Computed values

Compound & Symmetry & Case & Functional & Result \\
\hline
trigonal Ta3NbHf2C6 & P3m1 & - & PBEsol & lowest zone-center optical phonon frequency (negative if imaginary) 79.47 1/cm; phonon-limited in-plane resistivity ρab at room temperature 21.64 μΩ·cm; phonon-limited resistivity along the c axis at room temperature 22.15 μΩ·cm; λe-ph 0.584; electron mean free path λ (300 K) 5.620 nm \\
MAX-phase niobium gallium carbide & - & +1.2% (11-20) biaxial strain & r2SCAN & lowest zone-center optical phonon frequency (negative if imaginary) 79.48 1/cm \\
tetragonal ZnIn2GeN4 & I-42m & - & SOGGA & lowest zone-center optical phonon frequency (negative if imaginary) 136.0 1/cm \\
trigonal Ga6P3AsSb2 & P3m1 & - & r2SCAN & lowest zone-center optical phonon frequency (negative if imaginary) 36.27 1/cm; average κL at room temperature 20.33 W/m-K; in-plane (⊥ c) lattice thermal conductivity at room temperature 24.37 W/m-K; mean phonon thermal conductivity κph at room temperature, excluding phonon-isotope scattering 20.82 W/m-K \\
rhombohedral ScAgSSe & R3m & - & PBEsol & lowest zone-center optical phonon frequency (negative if imaginary) 62.28 1/cm \\
trigonal TaNbSi2C4 & P3m1 & - & HSE12s & lowest zone-center optical phonon frequency (negative if imaginary) 74.05 1/cm \\
tetragonal Rb2TeO2F4 & I4/m & uniaxial [001] strain of -2.4%, laterally clamped & PBEsol & lowest zone-center optical phonon frequency (negative if imaginary) 61.36 1/cm; ε∞ (isotropic average) 2.228; mean long-wavelength refractive index 1.492; refractive index difference ne − no 0.045 \\
orthorhombic CrAlSe3 & Cmc2_1 & - & rVV10 & lowest zone-center optical phonon frequency (negative if imaginary) 54.33 1/cm \\